{"compound": "bilayer of α-In2Se3 (fourfold side down) on α-In2Se3 (fourfold side up) in AcBbA AbBcA stacking", "system": "biaxial strain ε = +1%, site order: bottom to top, uppercase = anion", "method": "rev-vdW-DF2", "remark": "not checked against measurements; a layer's own planes slip at some shifts, so it may keep its form only by symmetry; sensitive to the choice of valence shells", "total energy with respect to the AcBbA BcCaB configuration [meV per unit cell]": 98.25, "d_int (distance between the layers' facing atomic planes) [angstrom]": 3.814}